First-principles data

When Co(cyclo[C(CHCH3)CHCHCHCH])(EtCp) adsorbed on Co(0001) is calculated with rev-vdW-DF2, the shortest bond from adsorbate Co to surface Co is 2.23 Å, the shortest C-Co distance (adsorbate C, surface Co) is 1.98 Å, the shortest H-Co distance (adsorbate H, surface Co) is 1.84 Å, the maximum C-C bond length within the adsorbate is 1.52 Å and the largest Co-C bond length inside the adsorbate is 2.09 Å.

When Co(CH2CHCH2)(CO)2 adsorbed on Al/Co-terminated CoAl(110) is calculated with rev-vdW-DF2, the shortest bond from adsorbate Co to surface Co is 2.36 Å, the shortest Co-Al distance (adsorbate Co, surface Al) is 2.38 Å, the shortest C-Co distance (adsorbate C, surface Co) is 1.81 Å, the shortest C-Al distance (adsorbate C, surface Al) is 2.25 Å, the largest Co-C bond length inside the adsorbate is 2.09 Å and the maximum C-C bond length within the adsorbate is 1.50 Å.